Simulation summary

| compound | symmetry | system | functional | remark | specific surface energy [J m⁻²] | experiment |
|---|---|---|---|---|---|---|
| scheelite HfGeO4(101) surface | - | 8.8 Å thin film | MACE-MPA-0 (machine-learned potential) | - | 1.4 | - |
| B1 NaI(110) surface | - | 6.8 Å thin film | PBEsol | - | 0.2 | - |
| Ge2SiC | P3m1 | (11-20) surface, 7.0 Å film | LDA | doubtful: it includes the strain energy of another functional's geometry | 0.7 | - |
| C49 ZrSi2(001) surface | - | 7.4 Å thin film | r²SCAN | doubtful: it includes the strain energy of another functional's geometry | 1.6 | - |
| Sn2CGe(11-20) surface | R3m, no. 160 | 3.9 Å thin film | PBE | doubtful: it includes the strain energy of another functional's geometry | 0.5 | - |
| TiNbRu2 intermetallic | P4/mmm, no. 123 | (110)-oriented surface, 6.5 Å thin film | PBE | doubtful: it includes the strain energy of another functional's geometry | 2.3 | - |
| Si4C3Ge(010) surface | Cm, no. 8 | 8.0 Å thin film | CHGNet 0.3.0 (machine-learned potential) | doubtful: the cell isn't fully relaxed | 1.1 | - |
| Ag(111) surface | - | 12.0 Å thin film | PBE | - | 0.7 | Ag (Fm-3m): mean surface energy = 1.14 J/m² (crystal-vapor) |
| KLaTi2O6 | I-42m | (100) surface, 5.5 Å film | MACE-MPA-0 (machine-learned potential) | - | 0.6 | - |
| GaNbC2 | P63mc | (10-10) surface, 8.9 Å film | PET-OMat-S+D3(BJ) (machine-learned potential) | - | 1.8 | - |
| Mo2C | Pbcn | (010) surface, 12.1 Å film | PBE | - | 3.0 | - |
| GdPt3 | Pm-3m | (111) surface, 4.7 Å film | r²SCAN | - | 1.5 | - |
| MnCoNi intermetallic | P3m1, no. 156 | (11-20)-oriented surface, 3.6 Å thin film | PBEsol | - | 2.8 | - |
| zinc sulfide (ZnS2) | Pa-3, no. 205 | (001)-oriented surface, 9.0 Å thin film | PBE | - | 0.2 | - |
| lanthanum nickel zinc silicide (LaNiZnSi) | Cmmm, no. 65 | (100)-oriented surface, 6.2 Å thin film | MACE-MPA-0 (machine-learned potential) | - | 1.2 | - |
| B2 AlSc(110) surface | Pm-3m, no. 221 | 11.8 Å thin film | WC | doubtful: it includes the strain energy of another functional's geometry | 1.4 | - |
| tantalum niobium oxide (TaNbO5) | P21/m, no. 11 | (010)-oriented surface, 9.6 Å thin film | PET-OMAD-S (machine-learned potential) | - | 0.8 | - |
| half-Heusler SnNiHf(110) surface | - | 6.5 Å thin film | MACE-MPA-0 (machine-learned potential) | - | 1.6 | - |
| silver chromium sulfide (AgCrS2) | R3m, no. 160 | (11-20)-oriented surface, 6.9 Å thin film | PBEsol | - | 0.7 | - |
| silver copper chloride (AgCuCl2) | P3m1, no. 156 | (11-20)-oriented surface, 3.9 Å thin film | PBE | - | 0.0 | - |
| SiO2(010) surface | Cc, no. 9 | 13.2 Å thin film | PBEsol | doubtful: it includes the strain energy of another functional's geometry | 1.8 | SiO2 (phase not stated): mean surface energy = 0.287 J/m² (surface free energy in vacuo) |
| GaAl2P2As(010) surface | Imm2, no. 44 | 5.9 Å thin film | PBE | - | 0.9 | - |
| MgAgAs-type SnAuLu(110) surface | - | 4.7 Å thin film | vdW-DF-C09 | doubtful: it includes the strain energy of another functional's geometry | 1.5 | - |
| Ge4Si3C(11-20) surface | P3m1, no. 156 | 3.7 Å thin film | r²SCAN | - | 0.6 | - |